DFT results

When trigonal NiCo<sub>3</sub>S<sub>4</sub> in P-3m1, No. 164 is calculated with r2SCAN+rVV10, the formation energy is -0.48 eV per atom.